First-principles data

(1 0 -1)-oriented Be2GdHg16LiSe20 surface (space group P1) by r2SCAN+rVV10 → surface energy 0.38 J/m²
CdRh2S4 (space group Fd-3m) by r²SCAN → bulk modulus 110 GPa
Bi14GdLaSe16Te16 (space group P1) by r2SCAN+rVV10 → density 7.21 g/cm³, energy above competing phases 64 meV/atom, cohesive energy 3.11 eV/atom
Gd2LuYSi2O10 (space group P-1), site: Gd1 by r2SCAN+U ΔSCF → Stokes shift of Ce³⁺ 0.70 eV
FeIn2GaO6 (space group R3) by r2SCANh → largest atomic moment 3.98 μB, magnetisation 0.00 T, lead of parallel spins over the best other order -4 meV per magnetic atom
(2 1 1)-oriented L12 lanthanum tristannide surface (space group Pm-3m) by r²SCAN → work function 3.71 eV
Co8NiCu6 (space group P-3m1), (0001) surface, slab: large by r²SCAN → adsorption energy of H by r2SCAN -0.30 eV, adsorption energy of S by r2SCAN -1.25 eV, adsorption energy of H less that of S by r2SCAN 0.94 eV
Ag2BeO4 (space group P4/nmm) by G0W0@r2SCAN → computed band gap by G0W0 2.00 eV
LaNi2Zn3 (space group P6/mmm) by r²SCAN → shear modulus 38 GPa, Young's modulus 102 GPa
BiCu16Hg8Si7Te31I (space group Cm) by HSEsol → density 6.66 g/cm³, energy above competing phases 17 meV/atom
Li6N6ThZr2 (space group P-31m) by HSE06 → computed band gap 3.05 eV
BaNb3O9RbTa2 (space group P4mm) by r²SCAN → volume 13.2 Å³ per atom
Mg2CdZnTe4 (space group I-4) by HSE06 → computed least direct gap 2.53 eV, computed band gap with spin-orbit coupling 2.23 eV
CuGeNd (space group P63/mmc) by r²SCAN → volume 20.9 Å³ per atom
Y2Co3Al9 (space group Cmcm), (100) surface, no spin by r²SCAN → work function 4.03 eV
CuIn15O24 (space group R-3) by r²SCAN → volume 12.9 Å³ per atom
Ru3Al2Si3 (space group P-4n2) by r2SCAN+rVV10 → magnetic moment 0.00 μB per atom
Ni3Ga2Si (space group P-3m1), interstitial H by r²SCAN → binding energy of one added H atom -1.20 eV, volume that one added H atom takes up 6.3 Å³, change of the cell's net moment with one H atom added 0.00 μB
CeGe7O16 (space group P1) by r²SCAN → computed band gap 2.35 eV
(0 0 1)-oriented GeSbTi surface (space group P4/nmm), slab: large by the study of adsorption in BEEF-vdW (on RPBE's structures) → spread of the adsorption energy of Cl over BEEF-vdW's ensemble 0.14 eV
(1 0 3)-oriented As2Pd2Sr surface (space group I4/mmm) by r²SCAN → work function 3.76 eV
IrSnTa (space group F-43m) by r2SCAN+rVV10 → density 13.87 g/cm³, energy above competing phases -167 meV/atom, cohesive energy 7.08 eV/atom
CoCrO3 (space group R3c) by r²SCAN → shear modulus 136 GPa, Young's modulus 346 GPa
GdPSe (space group Pnma) by r²SCAN → largest atomic moment 7.01 μB, magnetisation 0.00 T, size of the spin polarisation at Fermi level 0.00 %, lead of parallel spins over the best other order -5 meV per magnetic atom
AsCo3Ge2 (space group Pnma) by r²SCAN → density 8.44 g/cm³, energy above competing phases 16 meV/atom, cohesive energy 4.27 eV/atom, states at Fermi level 0.20 per eV per atom
K2Ni2O7Si2 (space group C2/m) by r2SCAN+U → formation energy -2.27 eV per atom
Ge6O24RhTaZn8 (space group P-1) by r2SCANh → formation energy -1.74 eV per atom
phenacite-type AsLiO4Zn by r²SCAN → bulk modulus 79 GPa
(0 0 1)-oriented Be2GeTe4 surface (space group P-42c) by r2SCAN+rVV10 → work function 4.84 eV
F8NiTi (space group C2/c) by HSE06 → computed band gap 3.55 eV
MoNRe (space group Pnnm) by r²SCAN → density 14.09 g/cm³, cohesive energy 6.29 eV/atom, states at Fermi level 0.279 per eV per atom
HfLa2O5 (space group Pnma) by HSE06 → computed least direct gap 5.61 eV